Formula  Space group  System  Method  Remark  Result  expt.
Cs4RbCuO2Te  P4/mmm  +2.25% shear strain between [110] and [001]  DFT (PBEsol)  -  energy relative to the unstrained cell 0.274 meV/atom; shear stress 0.111 GPa  -
In2SeS  P2/m  -  HSE06 hybrid DFT  -  formation energy -0.60 eV per atom  -
wurtzite beryllium monosulfide  -  -  SCAN+rVV10  -  calculated band gap 4.02 eV  BeS (F-43m): band gap 5.5 eV
SrNiAgZn2  Cmcm  -  HSE06 hybrid DFT  -  calculated band gap 0.00 eV  -
Y2Zr2PbSb  Imma  -  r2SCAN+SOC  doubtful: it includes the strain energy of another functional's geometry  energy of mixing from YZrPb and YZrSb in the P4/nmm structure -1.782 meV/atom  -
LiZnPtSn  F-43m  -  DFT (PBEsol)  -  density 10.25 g/cm³; mean distance to the nearest neighbour 2.729 Å; lattice constant a 6.301 Å; mean distance from the Zn site to its 8 nearest neighbours 2.729 Å  -
MgCd2Se3  Cmc21  -  DFT (PBEsol)  -  highest zone-centre vibration of the computed cell 275.5 cm⁻¹  -
B2PSb  P-4m2  +2.25% shear strain between [110] and [001]  PET-MAD-S 1.6 (machine-learned potential)  -  mean lattice thermal conductivity at 300 K 178.5 W/(m K); lattice thermal conductivity across the c axis at 300 K 193.4 W/(m K); lattice thermal conductivity along the c axis at 300 K 148.8 W/(m K); mean lattice thermal conductivity at 300 K with a single isotope of each element 230.2 W/(m K)  -
ordered Na0.75Li0.25Cl  Imm2  -  AM05  -  hole mass (harmonic mean over directions) 1.362 m_e  -
Mg2Cd4S3Se3  P3m1  at 3 GPa  DFT (PBEsol)  -  volume 24.4 Å³ per atom  -
B3P2Sb  P3m1  -  HSE06 hybrid DFT  -  calculated band gap 0.57 eV  -
CaAlIn5  P4/mmm  -  AM05  -  calculated band gap 0.00 eV  -
Ba3ZnO4  R-3c  -  DFT (PBEsol)  -  bulk modulus 79 GPa  -
LaCuIn  P63/mmc  -  DFT (PBEsol)  -  density 7.615 g/cm³; mean distance to the nearest neighbour 2.913 Å; lattice constant a 4.742 Å; lattice constant c 7.104 Å; mean distance from the La site to its 14 nearest neighbours 3.305 Å  -
Cu2MnSiSe2Te2  Fmm2  -  DFT (PBEsol)  -  formation energy -0.14 eV per atom  -
Ti2Cu3Ga  R-3m  -  DFT (PBEsol)  -  volume 13.6 Å³ per atom  -